Task: estimate the PBEsol on rescaled r²SCAN geometries result for (100) cleavage with As replacing Mo atoms at the fracture plane in cubic Mo (Im-3m, no. 229) (2.52 As per nm² or 1 per 4 primitive cells of the plane, neutral cell, cut between atomic planes 1.58 Å apart) (remark: the same calculation in r2SCAN missed its lab check; may be of another magnetic state).
Answer: change in relaxed work of separation per As atom (bulk-to-surface segregation energy, negative if embrittling) -2.35 eV and relative change in relaxed work of separation with respect to the pure crystal -13.6 %

Q: What does DFT (r2SCAN) give for a complex of substitutional calcium on the zirconium site and substitutional hafnium on the zirconium site in monoclinic ZrO2 (P21/c, no. 14) (charge -2, atom: O with 2 Zr at 2.11 to 2.19 Å, 1 Hf at 2.14 Å and 1 Ca at 2.29 Å, 2.1 Å from the defect)?
A: The QTAIM atomic charge of O in the ground state is -1.35 e and the change in O Bader charge relative to the perfect crystal is 0.01 e.

Q: What does LAK on r²SCAN geometries give for an O atom (bonded to 1 In and 3 Zn at 1.92 to 2.37 Å) in amorphous In-Ga-Zn oxide (In:Ga:Zn = 2:1:3) (defect-free, quenched sample 7) (remark: such values missed their lab check; a learned potential made the glass)?
A: The ¹⁷O C_Q is 3.51 MHz.

Task: estimate the r²SCAN+rVV10 result for Y/W co-substituted Hf0.5Zr0.5O2 (monoclinic, P21/c) with cation fractions of 6.25% and 3.12%, respectively (stress-free, one quasi-random Zr15Hf14Y2WO64 cell) (remark: not checked against measurements).
Answer: calculated band gap Eg (counting any defect levels) 2.85 eV

Q: What does ωB97M-V/SMD//B3LYP-D4 give for the breaking of the Ti-O bond in a cluster model of TiO2, Ti(OH)3-OTi(OH)3, on reaction with OH⁻ in the aqueous phase (2 further explicit waters, etchant at 1 mol/L, hydrolysis) (remark: this method missed its lab check; the change with temperature is unreliable; the metal has fewer neighbors than in many solids, so may react far more easily than its film; the metal may hold too few waters; ωB97M-V's barriers on metals are below measured ones; forms with a further bridge, which can be much lower, were left out)?
A: The Δ‡G at 80 °C (greatest increase from the reactants or any preceding local minimum) is 37.1 kJ/mol and the log10(k_Eyring/s⁻¹) per bond at 80 °C with 1 mol/L etchant is 7.4.

Q: What does ωB97X-D3(BJ) give for the reactant complex of the gas-phase ligand exchange SiH(CH3)2(N(CH3)2) + Al(CH3)3 → Si(CH3)3(N(CH3)2) + AlH(CH3)2 (singlet)?
A: The Al–H separation for the bond created by the reaction is 3.56 Å and the Mayer bond order of the Al–H bond formed in the reaction is 0.00.

Q: What does hybrid DFT (HSE06) give for Au(i) migration in bixbyite Y2O3 (path: the lowest for long-range travel, charge -1) (remark: not checked against measurements)?
A: The Em is 1.65 eV.

Task: estimate the PBE0-D3(BJ)//ωB97X-D3(BJ) result for the gas-phase dissociative electron attachment e⁻ + Ge(OH)(iPr-amd) → Ge(iPr-amd) + OH⁻ (iPr-amd: N,N'-diisopropylacetamidinato) (remark: not checked against measurements).
Answer: 0 K thermochemical threshold energy 2.39 eV

Q: What does RPBE//rev-vdW-DF2 give for HCOOH* → COOH* + H* on acac-precovered Rh(211) (1.7 acac/nm²) (1.78 nm² cell, acac: acetylacetonate) (remark: no saddle, as the path falls straight to the products)?
A: The barrier along the proposed path, relative to the adsorbed reactant is 0.26 eV and the maximum of the proposed path's energy profile (separately adsorbed products set to zero) is 1.15 eV.

Q: What does DD-r²SCAN give for substitutional germanium on the silicon site in sinoite (Si2N2O) (net spin 1 μB at charge -1 and 0 μB at charge -2) (remark: one charge is never the lowest (negative U); it has rearranged away from the named sites; the same atoms are lower as another defect)?
A: The (2−/−) double acceptor level above the valence band is 5.92 eV and the (2−/−) double acceptor level below the conduction band is 2.12 eV.

Q: What does DFT-PBEsol give for cobalt cluster (4 atoms) on SiO2 (α-cristobalite, (101) surface, 4.9 NH2 per nm²) (unreacted with the surface) (remark: the same calculation in r2SCAN+rVV10 missed its lab check; may include a change of the surface itself; rests on an intact structure that is metastable against reacting with the surface; the surface is metastable, as it has a lower form; the flat form isn't level)?
A: The energy of the heaped or upright form relative to the flat-lying form is 0.04 eV.

Q: What does transition-state theory on RPBE with rev-vdW-DF2's prefactor give for a lone Sb adatom on the bare (001) facet of tetragonal W2N (isotypic with β-Mo2N) (remark: the same calculation in r2SCAN+rVV10 missed its lab check on barriers; the surface is metastable, as it has a lower form)?
A: The hopping rate per path in the easiest direction at 25 °C is 2.3e-16 s⁻¹, the hopping rate per path in the easiest direction at 100 °C is 1.1e-10 s⁻¹, the hopping rate per path in the easiest direction at 250 °C is 0.00033 s⁻¹ and the hopping rate per path in the easiest direction at 400 °C is 1.3 s⁻¹.

Task: estimate the binary-encounter-Bethe (BEB) theory on G0W0 levels//ωB97X-D3(BJ) result for gaseous InI2 (name: indium diiodide) (remark: not checked against measurements).
Answer: electron-impact ionisation rate coefficient for Maxwellian electrons at kT = 2 eV 1.1e-15 m³/s, electron-impact ionisation rate coefficient for Maxwellian electrons at kT = 3 eV 7e-15 m³/s, electron-impact ionisation rate coefficient for Maxwellian electrons at kT = 5 eV 3.6e-14 m³/s and electron-impact ionisation rate coefficient for Maxwellian electrons at kT = 10 eV 1.5e-13 m³/s

Task: estimate the HSE06 on r²SCAN geometries result for a Ga atom (bonded to 5 O; 3.56 Å from the defect) at interstitial H (charge -1; as a hydroxyl; nearest metals Ga at 2.3 Å, Zn at 2.4 Å, Zn at 2.6 Å, Zn at 2.7 Å and Zn at 3.0 Å) in Ga-Zn-O in the amorphous phase (Ga:Zn at. ratio 1:2) (remark: such values missed their lab check; a learned potential made the glass; metals trap two of the electrons, and in HSE06 such forms are almost never as stable as charge +1; includes a lasting rearrangement of the glass).
Answer: C_Q(⁷¹Ga) -26.0 MHz

Task: estimate the PBEsol on HSE06 geometries result for a complex of substitutional tin on the hafnium site and substitutional tin on the hafnium site in m-HfO2 (charge -1, spin 1/2, about C1 symmetry) (remark: this charge is never the stable one).
Answer: total spin-up minus spin-down population of the Hf atoms 0.10 electrons, total spin-up minus spin-down population of the O atoms 0.54 electrons and total spin-up minus spin-down population of the Sn atoms 0.36 electrons

Task: estimate the r²SCAN+rVV10 result for the band of the symmetric Mo-O stretch of O bonded to Mo (one mode per cell) at the reacting site after the step O-H* + MoO2Cl2 → O-MoO2Cl* + HCl on 4H-SiC(0001) surface with each topmost Si atom terminated by one OH group (1.0 nm² cell) (remark: not checked against measurements; an idealized termination; the product may have lower forms).
Answer: integrated IR absorption intensity per cell, polarised along the surface normal 2.0 km/mol

Task: estimate the hybrid DFT (HSE06) result for Cu(i) migration in tetragonal ZrSiO4 (I41/amd, no. 141) (path: the lowest for long-range travel along one line, charge +2) (remark: the supercell may bias an open shell's anisotropy; not checked against measurements).
Answer: rate of change of the diffusion barrier with equibiaxial tensile strain in the (001) plane -29 meV/% and change in migration barrier per unit tensile strain, uniaxial stress along [100] -14 meV/%

Task: estimate the DFT (r2SCAN) result for a Ga atom (bonded to 5 O; 2.70 Å from the defect) at interstitial H (charge +1; as a hydroxyl; nearest metals Ga at 2.2 Å, Ga at 2.4 Å, Ga at 2.7 Å, Ga at 2.7 Å and Ga at 2.8 Å) in In-Ga-O in the amorphous phase (In:Ga at. ratio 1:2) (remark: not checked against measurements; a learned potential made the glass; includes a lasting rearrangement of the glass; without the cell's charged background, about 0.2 eV higher per unit of positive charge; with the core hole its sign may differ).
Answer: Ga 1s binding energy shift in the initial-state approximation, relative to the Ga mean in the pristine film 0.23 eV and defect-induced initial-state shift in the Ga 1s binding energy of the same atom 0.29 eV

Task: estimate the hybrid DFT (HSE06) result for oxygen vacancy with 2 incorporated fluorine atoms near the interface of amorphous HfO2 on amorphous InGaZnO4 (5.7 Å into the amorphous HfO2 from interface 1) (remark: one site in one model).
Answer: total spin magnetization in charge state 0 0.00 μ_B

Task: estimate the harmonic transition-state theory on rev-vdW-DF2 result for the bond-scission step SiI2OCH(CH2N(CH3)2)(CH3)* -> SiIOCH(CH2N(CH3)2)(CH3)* + I* on Ni/Si-terminated NiSi(010) in the b < a < c axis setting (remark: this method missed its lab check on barriers; the surface itself rearranges).
Answer: log10(kf/s⁻¹) at 200 °C 11.6, log10(kf/s⁻¹) at 300 °C 11.8 and log10(kf/s⁻¹) at 400 °C 11.9

Task: estimate the r²SCAN-D4/SMD//B3LYP-D4 result for the SiF3(CH2SiH3) + S(O)2(OH)(OOH) reaction yielding SiF3(OCH2SiH3) + H2SO4 in water (undissociated molecules at 1 mol/L in pure water, no explicit solvent) (remark: checked against only a few measurements).
Answer: reaction free energy at 25 °C -301.5 kJ/mol

Task: estimate the G0W0@ωB97X-D3(BJ)//ωB97X-D3(BJ) result for gaseous RuH2 (name: ruthenium dihydride) (remark: not checked against measurements).
Answer: vertical ionization energy from occupied level 1 (counted from the HOMO, degenerate levels as one) 8.1 eV, vertical ionization energy from occupied level 2 (counted from the HOMO, degenerate levels as one) 8.5 eV, vertical ionization energy from occupied level 3 (counted from the HOMO, degenerate levels as one) 9.1 eV, vertical ionization energy from occupied level 4 (counted from the HOMO, degenerate levels as one) 9.8 eV, vertical ionization energy from occupied level 5 (counted from the HOMO, degenerate levels as one) 10.8 eV and vertical ionization energy from occupied level 6 (counted from the HOMO, degenerate levels as one) 11.0 eV

Q: What does DFT-PBEsol give for the band of the symmetric Ge-H stretch of GeH2 bonded to Ge and Si (one mode per cell) at the reacting site after the step Ge2H6(g) → Ge2H5* + H* (at the two atoms of one dimer (bare Si and bare Si)) on otherwise H-covered Si(001)-2×1 (2.4 nm² cell) (remark: not checked against measurements; the product may have lower forms; rough, from few k-points)?
A: The IIR per cell (in-plane, x + y) is 130 km/mol.

Task: estimate the r²SCAN on r²SCAN+rVV10 geometries result for intact adsorbed HCHO on 0.25 ML O(fcc)/Ir(111)-(2×2) (coverage 0.98 per nm²) (remark: at best metastable, as a reacted form is lower).
Answer: work function after adsorption 5.50 eV

Task: estimate the LAK on r²SCAN geometries result for zinc-blende SiC (3C, F-43m) containing 7.6×10²⁰ V atoms/cm³ in place of 1.56% of the Si atoms (periodic array of neutral dopants, at the undoped r2SCAN lattice, site symmetry -42m, no spin-orbit coupling) (remark: not checked against measurements; another form is close in energy, and other methods may prefer it).
Answer: ΔEV on doping (host-core aligned) -0.049 eV, VBM spectral weight 96 %, VBM weight on V 1.0 %, exchange splitting of the valence band maximum (minority minus majority spin) 0.003 eV, CBM shift upon doping, with host-core alignment -0.018 eV and unfolded spectral weight of the conduction band minimum 93 %

Task: estimate the hybrid DFT (HSE06) result for an O vacancy with added N near the interface of amorphous SiO2 on amorphous InGaZnO4 (0.8 Å into the amorphous InGaZnO4 from interface 1) (remark: one site in one model).
Answer: length of the shortest bond formed by the N atom, with O, charge state +4 1.261 Å

Q: What does HSE06 on r²SCAN+rVV10 geometries give for polar orthorhombic (Pca21) ZrO2 with Y on 3.12% of the cation sites, Gd on 3.12% of the cation sites and compensating vacancies on 1.56% of the O sites (stress-free, one quasi-random Zr30YGdO63 cell, uniform polarization reversal with oxygen crossing the cation planes, through Pbcm) (remark: 4f levels left out)?
A: The calculated band gap Eg (at the transition state) is 4.67 eV.

Q: What does r²SCAN-D4/SMD//B3LYP-D4 give for the aqueous cleavage of the Si-As bond of SiH2(OH)-AsH2 (a cluster model of arsenic-doped silicon) by F⁻ with NH4⁺ (3 further explicit waters, etchant at 1 mol/L, its parts already together, associative path) (remark: this method missed its lab check)?
A: The Δ‡G at 25 °C (greatest increase from the reactants or any preceding local minimum) is 38.5 kJ/mol and the log10 of the Eyring rate constant per bond (s⁻¹) at 25 °C and 1 M preassociated etchant is 6.0.

Q: What does dielectric-dependent range-separated hybrid r²SCAN give for interstitial Cl inside the layer in free-standing monolayer ZrNCl (β) (remark: the same atoms are lower as another defect; its charges may be different centres; such values missed their lab check)?
A: The (−/0) acceptor level above the valence band is 2.99 eV, the (−/0) acceptor level below the conduction band is 0.89 eV and the absolute (0/-1) transition level (vacuum level = 0) is -4.97 eV.

Task: estimate the rev-vdW-DF2 on r²SCAN+rVV10 geometries result for one N2 molecule in amorphous SiOₓ with x = 1.75 (modelled as Si40O70) (at one cell's lowest site, centred 3.23 Å from the nearest atom of the undisturbed glass, closest contact N to O 3.11 Å) (remark: not checked against measurements; the glass is a bond-switching model).
Answer: solution energy (relative to the free gas, negative if bound) -0.26 eV

Task: estimate the HSE06 on r²SCAN geometries result for interstitial H at the Al core of the 90° Shockley partial in AlAs (F-43m) (Burgers vector 1/6⟨112⟩, line along ⟨110⟩, glide plane (111), core structure: glide set, with the double-period reconstruction, one defect per 16.1 Å of line) (remark: not checked against measurements).
Answer: ground-state charge of the core-segregated defect with EF at the middle of the band gap 1 e, thermodynamically stable defect charge state in bulk, midgap Fermi level -1 e and charge transition level ε(+1/-1) in the bulk, relative to the VBM 1.04 eV

Task: estimate the ωB97X-D3(BJ) result for the gas-phase ligand exchange AlH2F + SiH4 → AlH3 + SiH3F.
Answer: Al–F interatomic distance for the bond that reacts in the first reactant 1.66 Å, Al–F Mayer bond order in the first reactant (reacting bond) 1.08, Hirshfeld partial charge on the Al atom of the first reactant 0.61 e, length of the reacting Si–H bond in the second reactant 1.48 Å, Mayer bond order of the reacting Si-H bond in the second reactant 0.96 and Hirshfeld atomic charge q(Si) in the second reactant 0.29 e